## pristine Ni(111), ordered monolayer of the phosphonic acid C2H7O3P (R-PO(OH)2 → RPO3H* + ½ H2, R = ethyl), surface density 4.81 molecules per nm², 1 in each cell
optB88-vdW on rev-vdW-DF2 geometries results
remark: not checked against measurements; uncertain by about 0.2 μB
adsorption-induced change in the spin magnetic moment of the ferromagnetic slab: 0.2 μB per molecule

## pristine Co(0001), ordered monolayer of the sulfonic acid C10H5F17O3S (R-SO3H → RSO3* + ½ H2, R = 1H,1H,2H,2H-perfluorodecyl), surface density 2.72 molecules per nm², 1 in each cell
BEEF-vdW on rev-vdW-DF2 geometries results
remark: not checked against measurements; uncertain by about 0.2 μB
adsorption-induced change in the spin magnetic moment of the ferromagnetic slab: 0.1 μB per molecule